Computed values

## rock-salt MgO, Ni at the Mg position (Ni_Mg), charge 0, spin 1, about Oh symmetry, nucleus: Mg with 6 O at 2.10 Å, 4.21 Å from the atom with the most spin, mean of 6 alike
r2SCAN on HSE06 geometries results
²⁵Mg NQCC: 0.51 MHz
Voronoi spin population of the atom: 0.004 electrons